First-principles data

DFT-LDA gives Ti$_4$SeTe$_7$ (#6) (constrained to the Mo$_4$SeTe$_7$ lattice) a density of states within about 0.4 eV of the Fermi level of 0.795 states/eV per atom. GGA-PBEsol predicts that FeB$_2$ (#191) has a density of states within about 0.4 eV of the Fermi level of 0.655 states/eV per atom, a spin polarisation near the Fermi level of -37.98 %, a largest spin moment on one atom of 0.598 μB, a magnetocrystalline anisotropy (positive for an easy axis) of 0.002 meV/atom, a magnetocrystalline anisotropy per volume (positive for an easy axis) of 0.038 MJ/m³ and an orbital moment of the most magnetic element of 0.017 μB. GGA-PBEsol gives VAu$_2$ (#63) ((010)-plane biaxial strain: +3.6%, cell clamped out of plane) a density of states within about 0.4 eV of the Fermi level of 0.960 states/eV per atom, a largest spin moment on one atom of 2.049 μB, an energy relative to the unstrained cell of 46.77 meV/atom and a mean in-plane stress, positive in tension of 11.53 GPa. WC gives PdGe$_2$ (#64) (+4.5% strain applied along the [001] axis) a density of states within about 0.4 eV of the Fermi level of 0.370 states/eV per atom. SOGGA gives Pd$_{12}$AuSn$_3$ (#123) (-2% strain applied along the [001] axis) a density of states within about 0.4 eV of the Fermi level of 0.707 states/eV per atom, an energy relative to the unstrained cell of 1.904 meV/atom and a uniaxial stress, positive in tension of -1.843 GPa. HSE gives MnFe$_8$Ni$_3$ (#47) a density of states within about 0.4 eV of the Fermi level of 0.275 states/eV per atom, a spin polarisation near the Fermi level of -11.94 % and a largest spin moment on one atom of 4.016 μB. r²SCAN+rVV10 gives V2SSe3 (Pmn21) (+3% biaxial strain in the (001) plane, other dimensions held) (remark: doubtful: the average over energy may be far from the value at the Fermi level itself, and can even change the other way) a density of states within about 0.4 eV of the Fermi level of 0.517 states/eV per atom. r²SCAN+SOC predicts that Pd2Pt13 (P-1) has a density of states within about 0.4 eV of the Fermi level of 1.399 states/eV per atom. r²SCAN+D3(BJ) predicts that TaSn$_3$S$_4$Te$_4$ (#6) (constrained to the TaMo$_3$S$_4$Te$_4$ lattice) has a density of states within about 0.4 eV of the Fermi level of 0.401 states/eV per atom. r²SCAN predicts that Ti$_2$Si$_2$O$_7$ (#12) has a density of states within about 0.4 eV of the Fermi level of 0.295 states/eV per atom, a spin polarisation near the Fermi level of 99.87 % and a largest spin moment on one atom of 0.702 μB. r²SCAN predicts that La$_4$In$_5$O$_{13}$ (#55) has a density of states within about 0.4 eV of the Fermi level of 0.103 states/eV per atom, a shear modulus (Hill average) of 56.36 GPa, a Young's modulus (Hill average) of 149.7 GPa, a Poisson's ratio (Hill average) of 0.328, a longitudinal speed of sound in a polycrystal of 5.571 km/s and a transverse speed of sound in a polycrystal of 2.816 km/s. GGA-PBEsol predicts that Sc2Ti2BiSb (I4mm) has a density of states within about 0.4 eV of the Fermi level of 1.104 states/eV per atom.